With harmonic transition-state theory on r2SCAN+rVV10//rev-vdW-DF2, we obtain for HF(a) + O(a) → OH(a) + F(a) on Ir(100) (remark: the same calculation in rev-vdW-DF2 missed its lab check on barriers; a lower minimum than the products' lies just after the saddle; no saddle was found on the path) a log10 of the backward rate constant in site⁻¹ s⁻¹ at 300 °C and unit coverages of 8.5.
Calculations on Al(CH3)3 adsorbed on Al-terminated RuAl(100) precovered with 1.9 dmbd per nm² (1.61 nm² cell, dmbd: 2,3-dimethylbutadiene) with rev-vdW-DF2 (remark: this method missed its lab check on clean surfaces) yield a binding energy to the surface (negative if bound) of -1.11 eV.
With r2SCAN meta-GGA, we obtain for an O atom (bonded to 3 In and 1 Ga; 3.12 Å from the defect) at an O vacancy with one H 2.6 Å away (charge -1; as H on metal; the missing O was bonded to 3 In; the metals nearest to the vacant site are In at 1.6 Å, In at 2.2 Å, In at 2.5 Å, In at 2.8 Å and Ga at 3.0 Å) in amorphous In-Ga-O with In:Ga = 3:1 (remark: such values missed their lab check; a learned potential made the glass; it may ionize in a larger cell; metals trap two of the electrons, and in HSE06 such forms are almost never as stable as charge +1) a nuclear quadrupole coupling constant C_Q of ¹⁷O of 2.88 MHz and a η (EFG) of 0.71.
With r2SCAN meta-GGA, we obtain for a Zn atom (bonded to 4 O; 2.43 Å from the defect) at an O vacancy holding two H (charge +2; as one H on metal and a hydroxyl; the missing O was bonded to 4 In; nearest metals In at 2.1 Å, In at 2.3 Å, In at 2.3 Å, In at 2.6 Å and Ga at 3.5 Å) in amorphous In-Ga-Zn oxide (In:Ga:Zn = 3:1:2) (remark: such values missed their lab check; a learned potential made the glass) a nuclear quadrupole coupling constant C_Q of ⁶⁷Zn of 15.9 MHz and a η (EFG) of 0.47.
With DD-PBE0 on HSE06 geometries, we obtain for a pair made of lithium in an interstitial position and a substitutional carbon impurity at the oxygen site in monoclinic Ga2O3 (charge 0, spin 1/2, on the O site with 4 Ga at a mean 2.01 Å, about C1 symmetry, nucleus: Ga with 5 O at 1.95 to 2.17 Å and 1 C at 2.05 Å, 2.05 Å from the atom with the most spin) (remark: this charge is never the stable one; the isotropic part lacks core polarization) an isotropic hyperfine parameter a(⁶⁹Ga) of 74.6 MHz and an axial hyperfine coupling constant b of ⁶⁹Ga (with A∥ = a + 2b) of 11.0 MHz.
With optB88-vdW on rev-vdW-DF2 geometries, we obtain for an ordered monolayer of the carboxylic acid C7H6O2 (R-COOH → RCOO* + H*, R = phenyl, H* on a surface anion) on uncoated GaN(10-10) substrate (remark: not checked against measurements; a small difference, which magnifies errors) a ΔE_rxn per additional molecule for a coverage change from 2.43 to 3.04 nm⁻² (exothermic if negative) of -4.2 eV and a ΔE_rxn per additional molecule for a coverage change from 3.04 to 4.06 nm⁻² (exothermic if negative) of -2.8 eV.
With transition-state theory on RPBE with r2SCAN+rVV10's prefactor, we obtain for a single Sn adatom on Cu(111) (remark: the same calculation in r2SCAN+rVV10 missed its lab check on barriers; only a scale, as the barrier is under 3 kT) a surface-diffusion hop rate per path, lowest-barrier direction, 25 °C of 2.1e+11 s⁻¹, a surface-diffusion hop rate per path, lowest-barrier direction, 100 °C of 3e+11 s⁻¹, a surface-diffusion hop rate per path, lowest-barrier direction, 250 °C of 4.4e+11 s⁻¹ and a surface-diffusion hop rate per path, lowest-barrier direction, 400 °C of 5.5e+11 s⁻¹.
With r2SCAN meta-GGA, we obtain for Mg on Hf's site next to a vacancy of O in monoclinic HfO2 (P21/c) (on the O site with 4 Hf neighbours at a mean 2.20 Å, net spin 1 μB at charge -1 and 0 μB at charge -2, in a metastable form at charge -1) (remark: this method missed its lab check) a trap level E_t − E_v (-2/-1) of 3.57 eV and a trap depth E_c − E_t (-2/-1) of 1.02 eV.
Calculations on the second transition state in the aqueous cleavage of the Hf-O bond of HfF3-OSi(OH)3 (a cluster model of a silicate of Hf) by HF with H3O⁺ (3 further explicit waters, etchant at 1 mol/L, its parts already together, a path on which the metal first binds the new group; at this point: Hf-O breaks) with B3LYP-D4/C-PCM yield a Hf–O_LG distance (LG: leaving group) of 2.817 Å and an imaginary frequency (absolute value) of 86 1/cm.
Calculations on Si3H8* + Br* → SiH3SiH2SiH2* + HBr* over the Mo/Si-terminated (110) face of tetragonal MoSi2 with r2SCAN+rVV10//rev-vdW-DF2 (remark: the same calculation in rev-vdW-DF2 missed its lab check; an adsorbate has partly split) yield an energy barrier measured from the isolated adsorbed reactants of 1.28 eV.
Calculations on an ordered monolayer of C6H6O (R-OH → RO* + H*, R = phenyl, H* on a surface anion) on uncoated RuO2(110) substrate with r2SCAN+rVV10 on rev-vdW-DF2 geometries (remark: this kind of calculation missed its lab check; r2SCAN+rVV10's magnetism here may be an artefact; at one density or more, without spin, though the layer may be magnetic) yield a most favourable monolayer density in terms of energy per molecule (of 2.55, 3.4 and 5.1) of 2.55 molecules/nm².
Calculations on an O atom (bonded to 3 Ga; 2.45 Å from the defect) at an O vacancy holding one H (charge -1; as H on metal; the missing O was bonded to 4 Ga; nearest metals Ga at 1.4 Å, Ga at 1.8 Å, Ga at 2.3 Å, Ga at 2.5 Å and Ga at 3.3 Å) in amorphous In-Ga-O with In:Ga = 1:5 with LAK on r2SCAN geometries (remark: such values missed their lab check; a learned potential made the glass; it may ionize in a larger cell; metals trap two of the electrons, and in HSE06 such forms are almost never as stable as charge +1) yield a nuclear quadrupole coupling constant C_Q of ¹⁷O of 5.01 MHz.